## Sc2Ba2O5 [Pbam], for T = 300 K
DFT (r2SCAN) results
lattice thermal conductivity within one 100 nm grain (a): 3.4 W/(m K)
lattice thermal conductivity within one 100 nm grain (b): 2.7 W/(m K)
lattice thermal conductivity within one 100 nm grain (c): 2.9 W/(m K)

## PdCaBa3O6 [R-3c], for T = 300 K
DFT (r2SCAN) results
lattice thermal conductivity within one 100 nm grain (a): 2.8 W/(m K)
lattice thermal conductivity within one 100 nm grain (b): 2.8 W/(m K)
lattice thermal conductivity within one 100 nm grain (c): 5.1 W/(m K)

## LiVPO4 [Cmcm], at 600 K
r²SCAN+U results
lattice thermal conductivity within one 100 nm grain (a): 5.7 W/(m K)
lattice thermal conductivity within one 100 nm grain (b): 4.8 W/(m K)
lattice thermal conductivity within one 100 nm grain (c): 5.8 W/(m K)

## MoCrAlO6 [P4_2nm], for T = 600 K
r²SCAN+U results
lattice thermal conductivity within one 100 nm grain (a): 5.8 W/(m K)
lattice thermal conductivity within one 100 nm grain (b): 5.8 W/(m K)
lattice thermal conductivity within one 100 nm grain (c): 5.6 W/(m K)